Q: What does DFT (PBE) give for MnP-type nickel monosilicide in Pnma (+0.8% biaxial strain in the (001) plane) (remark: doubtful: the k-mesh, or the interpolation on it, may be too coarse)?
A: The density of states within about 0.2 eV of the Fermi level is 0.261 states/eV per atom.

Task: estimate the DFT (PBEsol) result for In (indium metal) in Im-3m.
Answer: density of states within about 0.2 eV of the Fermi level 0.471 states/eV per atom, mean Fermi velocity 14.89 10⁵ m/s, elastic constant C11 41.83 GPa, elastic constant C12 45.10 GPa and elastic constant C44 10.74 GPa

Q: What does optB88-vdW give for Sb4ScY in Amm2?
A: The density of states within about 0.2 eV of the Fermi level is 0.530 states/eV per atom.

Q: What does DFT (PBE) give for Ge2NiPd in Pmn21 (-2.4% uniaxial strain along [010])?
A: The density of states within about 0.2 eV of the Fermi level is 0.310 states/eV per atom.